First-principles data

crystal & symmetry & case & method & remark & result \\
\hline
W2C & Pbcn & dilute Sb solute & DFT (r2SCAN) & it replaces W & enthalpy of solution at saturation 4.85 eV; solute relaxation volume 5.8 Å³ per solute atom \\
Ir3Ge7 & Im-3m & isolated As solute atom & DFT (r2SCAN) & it replaces Ge & enthalpy of solution at saturation 0.88 eV; solute relaxation volume 3.0 Å³ per solute atom \\
Er2Ni2Al & Immm & dilute Ca solute & DFT (r2SCAN) & it replaces Er & enthalpy of solution at saturation 0.43 eV; solute relaxation volume 2.5 Å³ per solute atom \\
hexagonal tungsten carbide & - & dilute yttrium atom occupying a tungsten lattice site & DFT (r2SCAN) & - & enthalpy of solution at saturation 4.92 eV; solute relaxation volume 8.0 Å³ per solute atom \\
ErCd3 & Cmcm & isolated As solute atom & DFT (r2SCAN) & it replaces Cd & enthalpy of solution at saturation 1.67 eV; solute relaxation volume -2.8 Å³ per solute atom \\
Cr2AlC MAX phase & P63/mmc & dilute Rh solute & DFT (r2SCAN) & it replaces Al & enthalpy of solution at saturation 1.62 eV; solute relaxation volume 1.0 Å³ per solute atom; solute magnetic moment 0.2 μB \\
C49 zirconium disilicide & - & isolated Ge solute atom & DFT (r2SCAN) & it replaces Si & enthalpy of solution at saturation 0.06 eV; solute relaxation volume 2.3 Å³ per solute atom \\
Ir2Si & Pnma & isolated Ti solute atom & DFT (r2SCAN) & it replaces Si & enthalpy of solution at saturation 0.86 eV; solute relaxation volume 2.8 Å³ per solute atom \\
rock-salt zirconium nitride & Fm-3m & dilute fluorine atom occupying a nitrogen lattice site & DFT (r2SCAN) & - & enthalpy of solution at saturation 1.66 eV; solute relaxation volume 4.1 Å³ per solute atom \\
BaIn4 & I4/mmm & isolated Al solute atom & DFT (r2SCAN) & it replaces In & enthalpy of solution at saturation 0.02 eV; solute relaxation volume -9.7 Å³ per solute atom \\
iridium oxide (IrO2) & P4_2/mnm & isolated Ga solute atom & DFT (r2SCAN) & it replaces Ir & enthalpy of solution at saturation 0.27 eV; solute relaxation volume -2.1 Å³ per solute atom \\
Co3NiSi8 & Pm-3m & isolated In solute atom & DFT (r2SCAN) & it replaces Si & enthalpy of solution at saturation 1.69 eV; solute relaxation volume 10.6 Å³ per solute atom; maximum binding energy between the solute and a neighbouring vacancy 0.87 eV \\
theta-CuAl2 & I4/mcm & dilute Fe solute & DFT (r2SCAN) & it replaces Cu & enthalpy of solution at saturation 1.01 eV; solute relaxation volume -1.6 Å³ per solute atom; solute magnetic moment 1.5 μB \\
YNi4As2 & P4_2/mnm & isolated Nb solute atom & DFT (r2SCAN) & it replaces Y & enthalpy of solution at saturation 0.70 eV; solute relaxation volume -8.6 Å³ per solute atom \\
hafnium indium carbide MAX phase & P6_3/mmc & isolated Cu solute atom & DFT (r2SCAN) & it replaces In & enthalpy of solution at saturation 1.16 eV; solute relaxation volume -3.7 Å³ per solute atom \\
NbN & Fm-3m & dilute Rh solute & DFT (r2SCAN) & it replaces N & enthalpy of solution at saturation 3.21 eV; solute relaxation volume 13.2 Å³ per solute atom \\
CaF2-type cobalt disilicide & - & isolated Ni solute atom & DFT (r2SCAN) & it replaces Co & enthalpy of solution at saturation -0.04 eV; solute relaxation volume 0.7 Å³ per solute atom \\
Sc5Ge4 & Pnma & dilute Ca solute & DFT (r2SCAN) & it replaces Sc & enthalpy of solution at saturation 0.35 eV; solute relaxation volume 6.2 Å³ per solute atom \\
Pt7Cu & Fm-3m & isolated Au solute atom & DFT (r2SCAN) & it replaces Cu & enthalpy of solution at saturation 0.21 eV; solute relaxation volume 5.3 Å³ per solute atom \\
HfTiN2 & P4/mmm & isolated Al solute atom & DFT (r2SCAN) & it replaces Ti & enthalpy of solution at saturation 1.09 eV; solute relaxation volume -1.0 Å³ per solute atom \\
Cu3Au-type Mn3Ge & - & isolated Ga solute atom & DFT (r2SCAN) & it replaces Ge & enthalpy of solution at saturation 0.08 eV; solute relaxation volume 1.1 Å³ per solute atom \\
Ni7PdSi8 & P-1 & dilute Fe solute & DFT (r2SCAN) & it replaces Pd & enthalpy of solution at saturation 0.04 eV; solute relaxation volume -6.8 Å³ per solute atom \\
PbOsO3 & Fd-3m & dilute Ti solute & DFT (r2SCAN) & it replaces Os & enthalpy of solution at saturation -0.03 eV; solute relaxation volume 1.0 Å³ per solute atom \\
CuAu-I-type platinum manganese & - & isolated Sc solute atom & DFT (r2SCAN) & it replaces Mn & enthalpy of solution at saturation 0.41 eV; solute relaxation volume 5.9 Å³ per solute atom; solute magnetic moment 0.1 μB \\